First-principles data

When Ni on La's site in hexagonal La2O3 (P-3m1) (net spin 3 μB at charge 0 and 2 μB at charge -1) is calculated with DD-r²SCAN (remark: the host also self-traps holes; such values missed their lab check), the vertical photoluminescence energy for hole capture at charge -1 is 0.63 eV and the vertical excitation energy from the VBM to the defect level, initial charge state 0 is 3.43 eV. When the band of the umbrella of CH3 bonded to Si (3 modes per cell) at the reacting site before the step O-SiMe3* + SiCl4 → O-SiCl3* + SiMe3Cl (earlier: SiMe3(NMe2) binds at O-H and loses NMe2 as HNMe2) on alpha-cristobalite SiO2 (101) surface carrying 4.9 × 10¹⁴ single silanols/cm² (in-plane cell area of 1.6 nm²) is calculated with HSE06-D3(BJ) (remark: such values missed their lab check in r2SCAN+rVV10), the harmonic vibrational frequency (intensity-weighted average) is 1278 cm^-1.